## amorphous phase of Ni₇₂Al₁₈C₁₀, melt-quenched, begun with parallel moments, atoms at rest, two spin channels in parallel
r2SCAN + Kubo-Greenwood on PBEsol geometries results
remark: the same calculation in PBEsol missed its lab check on glasses; spin mixing could raise it; some light atoms bonded to each other; this functional tends to overestimate metals' moments; a learned potential made the glass
residual resistivity: 97.0 μΩ cm